DFT results

[DFT-r2SCAN] orthorhombic Ag5Se2S (space group Imm2): real permittivity ε′ at 633 nm = 6.7, ε″(633 nm) = 3.2
[DFT-r2SCAN] TaRhCu (space group Imm2): real permittivity ε′ at 633 nm = 9.5, ε″(633 nm) = 19
[DFT-r2SCAN] tetragonal La2PdCu3Zn4 (space group P-4m2): real permittivity ε′ at 633 nm = -13, ε″(633 nm) = 13
[DFT-r2SCAN] orthorhombic MgPd6Pt5 (space group Cmmm): real permittivity ε′ at 633 nm = -19, ε″(633 nm) = 19
[DFT-r2SCAN] tetragonal Zr6C2N (space group P42/mnm): real permittivity ε′ at 633 nm = 3.2, ε″(633 nm) = 13
[DFT-r2SCAN] AuSn5As4 (space group I4/mmm): real permittivity ε′ at 633 nm = -18, ε″(633 nm) = 34
[DFT-r2SCAN] monoclinic LaThNi2 (space group P21/m): real permittivity ε′ at 633 nm = -2.4, ε″(633 nm) = 22
[r²SCAN+rVV10] trigonal Si2Te3 (space group P-31m): real permittivity ε′ at 633 nm = 16, ε″(633 nm) = 8.1
[DFT-r2SCAN] hexagonal Y6IrSi2 (space group P-62m): real permittivity ε′ at 633 nm = 1.6, ε″(633 nm) = 11
[DFT-r2SCAN] hexagonal Nb5Pt3O (space group P63/mcm): real permittivity ε′ at 633 nm = 3.5, ε″(633 nm) = 27
[DFT-r2SCAN] Ba2PtCu3Sb4 (space group P-4m2): real permittivity ε′ at 633 nm = 3.4, ε″(633 nm) = 9.2
[DFT-r2SCAN] tetragonal Ta2NbPt (space group P42/mmc): real permittivity ε′ at 633 nm = 0.94, ε″(633 nm) = 36